Simulation summary

Within DFT-PBE, ruthenium bismuth iron oxide (RuBi2FeO6) (space group C2/m) is found to have a calculated energy gap of 0.00 eV.

ordered In0.5Sc0.5N (space group P-4m2) (ε_biax = +0.5% in the (001) plane) was studied in revPBE, where its calculated energy gap equals 1.41 eV.

copper gold telluride (CuAuTe) (space group Cmcm) was studied in DFT-PBE, where its calculated energy gap equals 0.00 eV.

Within DFT-PBEsol, PtCoB2 (space group I-4m2) (+1.5% biaxial strain in the (001) plane) is found to have a calculated energy gap of 0.00 eV.

TiSn3S6Se2 (space group Cm) (+2.4% biaxial strain in the (001) plane, other dimensions held) was studied in DFT-PBEsol, where its calculated energy gap equals 0.24 eV.

Within DFT-HSE06, an ultrathin sheet of tin platinum sulfide (SnPtS4) (under an in-plane biaxial strain of +1%) is found to have a calculated energy gap of 2.22 eV.

Within GW (G₀W₀@PBE), barium cadmium bismuth fluoride (BaCdBiF) (space group P4/nmm) is found to have a calculated energy gap of 0.67 eV.

Within DFT (LDA), Zn2CaPSb (space group P3m1) is found to have a calculated energy gap of 0.00 eV.

Within PBE0, GaB2N2P (space group P3m1) (cell parameters taken from AlB2N2P) is found to have a calculated energy gap of 2.14 eV.

Within DFT-PBE, C11b molybdenum disilicide (pressure: 4 GPa) is found to have a calculated energy gap of 0.00 eV.

Within DFT (LDA), an ultrathin sheet of yttrium iodide (YI3) is found to have a calculated energy gap of 2.60 eV.

T2-Al2MgC2 (space group P-3m1) (ε_biax = +2.4% in the (0001) plane) was studied in DFT-PBEsol, where its calculated energy gap equals 1.55 eV.